DFT results

Q: What does DFT-HSE06 give for substitutional Nb on the Hf site in monoclinic hafnium oxide (total magnetic moment 0 μB for q = +1 and 1 μB for q = 0) (remark: from an extrapolated curve; such barriers missed their lab check, and real ones can be far lower)?
A: The classical e⁻ capture barrier (CCD curve crossing, q_initial = +1) is 0.30 eV.

Task: estimate the DFT-HSE06 result for interstitial Ti in β-Si3N4 (P63/m) (net spin 3 μB at charge +1 and 2 μB at charge 0) (remark: one charge is never the lowest (negative U); the carrier changes its orbital on the way; from an extrapolated curve; such barriers missed their lab check, and real ones can be far lower).
Answer: classical e⁻ capture barrier (CCD curve crossing, q_initial = +1) 0.02 eV

Task: estimate the HISS result for substitutional Pd on the Si site in 4H-silicon carbide (P63mc, no. 186) (Si(h) site, total magnetization 2 μ_B (q = 0) and 3 μ_B (q = -1)) (remark: from an extrapolated curve; such barriers missed their lab check, and real ones can be far lower).
Answer: classical hole capture barrier at charge -1 from the configuration coordinate diagram 1.69 eV

Task: estimate the DFT-HSE06 result for substitutional Li on the Ga site in wurtzite gallium nitride (total magnetic moment 1 μB for q = -1 and 0 μB for q = -2) (remark: the carrier changes its orbital on the way; such barriers missed their lab check, and real ones can be far lower).
Answer: classical e⁻ capture barrier (CCD curve crossing, q_initial = -1) 0.47 eV, Marcus electron-capture barrier, q = -1 0.69 eV and ΔEb for h⁺ capture (Marcus), initial charge state -2 0.09 eV

Task: estimate the HISS result for a substitutional W atom in diamond cubic silicon (total magnetic moment 2 μB for q = 0 and 1 μB for q = -1) (remark: such barriers missed their lab check, and real ones can be far lower).
Answer: classical e⁻ capture barrier (CCD curve crossing, q_initial = 0) 0.01 eV and Marcus electron-capture barrier, q = 0 0.01 eV

Task: estimate the DFT-HSE06 result for interstitial H in C (Fd-3m) (net spin 1 μB at charge 0 and 0 μB at charge -1) (remark: such barriers missed their lab check, and real ones can be far lower).
Answer: classical e⁻ capture barrier (CCD curve crossing, q_initial = 0) 2.38 eV

Q: What does HISS give for substitutional Hg on the Ga site in beta-gallium oxide (C2/m, no. 12) (gallium site having 6 oxygen neighbours, mean distance 2.00 Å, excess of spin-up over spin-down worth 1 μB at charge 0 and 0 μB at charge -1) (remark: the host also self-traps holes; from an extrapolated curve; such barriers missed their lab check, and real ones can be far lower)?
A: The classical hole capture barrier at charge -1 from the configuration coordinate diagram is 0.29 eV.

Task: estimate the DFT-HSE06 result for substitutional P on the Al site in alpha-alumina (R-3c, no. 167) (total magnetic moment 1 μB for q = +1 and 0 μB for q = 0) (remark: one charge is never the lowest (negative U); such barriers missed their lab check, and real ones can be far lower).
Answer: classical e⁻ capture barrier (CCD curve crossing, q_initial = +1) 0.50 eV, Marcus electron-capture barrier, q = +1 0.54 eV, classical hole capture barrier at charge 0 from the configuration coordinate diagram 1.49 eV and ΔEb for h⁺ capture (Marcus), initial charge state 0 0.96 eV